Calculated properties

Fe3PbSn (R-3m, #166) by GGA-PBE (remark: doubtful) => spin polarisation in the vicinity of the Fermi level -3.42 %
IrCo2 (C2/c, #15), -2.25% biaxial strain in the (001) plane by GGA-PBE => spin polarisation in the vicinity of the Fermi level 5.52 %, largest single-site spin moment (m_max) 1.415 μB, average in-plane normal stress (+ tensile, − compressive) -11.57 GPa
SrVO2Se (P4/mmm, #123), on the lattice of SrNbO2Se by PW91 (remark: doubtful) => spin polarisation in the vicinity of the Fermi level 98.50 %, largest single-site spin moment (m_max) 1.061 μB
Li2Fe3TeO8 (P6_3mc, #186) by GGA-PBE => spin polarisation in the vicinity of the Fermi level -35.09 %, largest single-site spin moment (m_max) 3.746 μB
CoNi4Cu5 (P-6m2, #187), +3% biaxial strain in the (0001) plane by GGA-PBEsol => spin polarisation in the vicinity of the Fermi level -26.85 %, average in-plane normal stress (+ tensile, − compressive) 10.24 GPa
Sr2TiRuO6 (P4/mmm, #123), at 6 GPa by GGA-PBE (remark: doubtful) => spin polarisation in the vicinity of the Fermi level 21.17 %, largest single-site spin moment (m_max) 0.356 μB
B2 TiCo (Pm-3m) by WC => spin polarisation in the vicinity of the Fermi level 26.11 %
SrCaRu2O6 (P4/mmm, #123), at 8 GPa by revPBE => spin polarisation in the vicinity of the Fermi level 4.87 %
V2STe2 (P-6m2), +5.4% shear strain between [1-100] and [11-20] by GGA-PBEsol => spin polarisation in the vicinity of the Fermi level -52.20 %, largest single-site spin moment (m_max) 1.102 μB, strain energy 3.680 meV per atom, shearing stress (τ) 1.220 GPa
MoTiS3Te (P3m1, #156) by r²SCAN+rVV10 (remark: doubtful) => spin polarisation in the vicinity of the Fermi level 62.49 %
AgCuCoSn (F-43m, #216), at 10 GPa by GGA-PBEsol (remark: doubtful) => spin polarisation in the vicinity of the Fermi level -21.07 %, largest single-site spin moment (m_max) 0.395 μB
Mn2NbMoO8 (Pm, #6) by GGA-PBEsol => spin polarisation in the vicinity of the Fermi level 13.82 %
Sr2FeNiO6 (P4/mmm, #123), +1.12% shear strain between [001] and [100] by GGA-PBE (remark: doubtful) => spin polarisation in the vicinity of the Fermi level -40.87 %
Fe3Co2 (Fmmm, #69), +2.25% biaxial strain in the (001) plane by GGA-PBEsol => spin polarisation in the vicinity of the Fermi level -45.78 %, largest single-site spin moment (m_max) 2.477 μB, average in-plane normal stress (+ tensile, − compressive) 7.002 GPa
Ru3Si (Fm-3m, #225) by GGA-PBEsol (remark: doubtful) => spin polarisation in the vicinity of the Fermi level 7.99 %
Fe4Co (Fmmm, #69) by GGA-PBEsol => spin polarisation in the vicinity of the Fermi level 7.77 %, largest single-site spin moment (m_max) 2.377 μB
La2MnAlO6 (P4/mmm, #123), at 12 GPa by r²SCAN (remark: doubtful) => spin polarisation in the vicinity of the Fermi level 59.74 %, largest single-site spin moment (m_max) 3.199 μB
TiYAl2O6 (P-3m1, #164), +2.25% shear strain between [1-100] and [0001] by GGA-PBE => spin polarisation in the vicinity of the Fermi level 100 %, largest single-site spin moment (m_max) 0.868 μB, strain energy 2.169 meV per atom, shearing stress (τ) 2.778 GPa
LuLaRu6Sn4 (P6/mmm, #191), at 3 GPa by GGA-PBE => spin polarisation in the vicinity of the Fermi level -7.66 %, largest single-site spin moment (m_max) 0.226 μB
HfTaV2S8 (P2/m, #10) by GGA-PBE => spin polarisation in the vicinity of the Fermi level 47.44 %, largest single-site spin moment (m_max) 1.049 μB
Ir3Co5 (Fmm2, #42) by GGA-PBEsol => spin polarisation in the vicinity of the Fermi level -8.08 %, largest single-site spin moment (m_max) 1.597 μB
LaVO3 (Pm-3m, #221) by SCAN (remark: doubtful) => spin polarisation in the vicinity of the Fermi level 99.99 %, largest single-site spin moment (m_max) 1.731 μB [expt.: LaVO3 (distorted perovskite): ordered moment 1.3 μB (for V, 4.2 K, neutron diffraction)]
HfTiV2O8 (Cmm2) by GGA-PBE (remark: doubtful: the average over energy may be far from the value at the Fermi level itself, and can even change the other way) => spin polarisation in the vicinity of the Fermi level 94.36 %
Mn2Co2N (Cmmm, #65), +1% uniaxial strain along [100] by GGA-PBE (remark: doubtful) => spin polarisation in the vicinity of the Fermi level 26.79 %